Simulation summary

We ran r2SCAN+rVV10 on the band of the antisymmetric Hf-O stretch of O bonded to three Hf (mixed with the Hf-F stretch of F bonded to Hf; one mode per cell) on amorphous HfO<sub>2</sub> with 6.7 × 10¹⁴ F atoms/cm² (supercell cross-section 1.2 nm²) (remark: not checked against measurements; one small patch, and a learned potential made the glass) and found that its surface-normal component of the infrared intensity per cell is 3.9 km/mol.
We ran r2SCAN+rVV10 on the band of the Ir-H stretch of IrH bonded to 9 Ir (one mode per cell) at the reacting site before the step C5H5* + H* → CpH (earlier: CpH dissociates at a bond to H) on clean (111) surface of iridium (supercell cross-section 1.0 nm²) (remark: not checked against measurements) and found that its surface-normal component of the infrared intensity per cell is 2.5 km/mol.
When the band of the symmetric Ge-Si stretch of SiH2 bonded to two Ge (one mode per cell) at the reacting site before the step SiH2* → Si* + H2(g) (bridging the two atoms of one dimer (Ge and Ge)) on otherwise H-covered Si(001)-2×1 with a top layer of Ge (supercell cross-section 2.4 nm²) is calculated with r2SCAN+rVV10 (remark: not checked against measurements), the surface-normal component of the infrared intensity per cell is 0.4 km/mol.
When the band of the O-H stretch of hydrogen-bonded OH bonded to Si (the lower in wavenumber of 2 such; one mode per cell) at the reacting site after the step O-SiMe3* + ZrCp(NMe2)3 → O-Zr(C5H5)(NMe2)2* + SiMe3(NMe2) (earlier: SiMe3(NMe2) binds at O-H and loses NMe2 as HNMe2) on hydroxylated α-cristobalite SiO<sub>2</sub>(101) (single silanols, 4.9 OH/nm²) (supercell cross-section 1.6 nm²) is calculated with r2SCAN+rVV10 (remark: not checked against measurements; the product may have lower forms), the surface-normal component of the infrared intensity per cell is 880 km/mol.
We ran DFT (PBEsol) on the band of the O-H stretch of hydrogen-bonded OH bonded to Si (one mode per cell) at the reacting site after the step O-H* + HfCl4 → O-HfCl3* + HCl on (0001) surface of β-Si<sub>3</sub>N<sub>4</sub> bearing 6.0 OH and 6.0 NH per square nanometer (supercell cross-section 1.5 nm²) (remark: not checked against measurements; the product may have lower forms) and found that its surface-normal component of the infrared intensity per cell is 12 km/mol.
We ran DFT (PBEsol) on the band of the skeletal bend at Mo bonded to Cl and three O (mixed with the skeletal bend at In bonded to six O; one mode per cell) at the reacting site after the step MoO2Cl2 → MoO2Cl* + Cl* on bare bixbyite In2O3(111) (1.8 nm² cell) (remark: not checked against measurements; other bonds also changed, which the equation doesn't show; the product may have lower forms; rough, from few k-points) and found that its IR intensity per cell summed over both in-plane directions is 7.4 km/mol.
We ran r2SCAN+rVV10 on the band of the antisymmetric deformation of CH3 bonded to N (the higher in wavenumber of 2 such; 2 modes per cell) at the reacting site before the step NMe2* → MeN=CH2* + H* (earlier: NMe2 is adsorbed alone) on bare Mo(110) (1.1 nm² cell) (remark: not checked against measurements) and found that its surface-normal component of the infrared intensity per cell is 8.6 km/mol.
When the band of the skeletal bend at CH bonded to two C and Ru (mixed with the skeletal bend at Ru bonded to five C and three Ru; bend of CH bonded to two C and Ru; the highest in wavenumber of 3 such; 2 modes per cell) at the reacting site after the step RuCp2 → Ru(C5H5)* + C5H5* on clean (0001) surface of ruthenium (supercell cross-section 1.0 nm²) is calculated with r2SCAN+rVV10 (remark: not checked against measurements; the product may have lower forms), the surface-normal component of the infrared intensity per cell is 0.1 km/mol.